Mn2PdGa8 [P4/mmm, tetragonal] | r2SCAN | density: 6.90 g/cm³ | energy above competing phases: 26 meV/atom | cohesive energy: 3.24 eV/atom | states at Fermi level: 0.26 per eV per atom
copper dichloride (CuCl2) [I-42d, tetragonal] | r2SCAN+U | density: 3.02 g/cm³ | energy above competing phases: 99 meV/atom; vs observed: CuCl2 (tolbachite, C2/m): density 3.42 g/cm³ (X-ray)
Mg3VO4 [I4132] | r2SCAN+U | density: 4.11 g/cm³ | energy above competing phases: 0 meV/atom
Li5Mn7O16 [P2/m, monoclinic] | r2SCAN+U | density: 4.13 g/cm³ | energy above competing phases: 20 meV/atom